[harmonic transition-state theory on optB88-vdW//rev-vdW-DF2] reaction Rh(C2H4)2* → Rh(C2H4)* + C2H4* on the Al/Rh termination of RhAl(110) precovered by Al(CH3) at 4.0 per nm², 1.01 nm² surface supercell (remark: the same calculation in rev-vdW-DF2 missed its lab check on clean surfaces' barriers; an adsorbed state may be short-lived): lg(k_fwd/s⁻¹) at 200 °C = 8.7, lg(k_fwd/s⁻¹) at 300 °C = 9.7, lg(k_fwd/s⁻¹) at 400 °C = 10.5
[harmonic transition-state theory on r2SCAN+rVV10//rev-vdW-DF2] reaction Al(C2H5)(hfac)* → Al(hfac)* + C2H5* on Al/Cu-terminated θ-CuAl2(101), hfac: hexafluoroacetylacetonate (remark: the same calculation in rev-vdW-DF2 missed its lab check on barriers): lg(k_fwd/s⁻¹) at 200 °C = 5.5, lg(k_fwd/s⁻¹) at 300 °C = 6.7, lg(k_fwd/s⁻¹) at 400 °C = 7.6, log₁₀(k_−1/s⁻¹), reverse step, per site with θ = 1 for each reacting adsorbate, T = 300 °C = 9.7